First-principles data

When the AlGaAs (Al content 75%)–Al0.25Ga0.75P0.6875Sb0.3125 heterointerface, pseudomorphic on GaAs(001) is calculated with HSE06 with spin–orbit coupling, the conduction band lineup (second layer measured from the first layer) is 0.041 eV, the valence band lineup (first layer measured from the second layer) is -0.504 eV, the computed bandgap of the first layer is 1.961 eV and the computed bandgap of the second layer is 1.498 eV. We ran dielectric-dependent PBE0 on 4H-SiC with an a-Sr0.8Al0.2O0.8N0.2 overlayer (remark: a learned potential made the glass) and found that its computed Eg of the dielectric is 2.614 eV.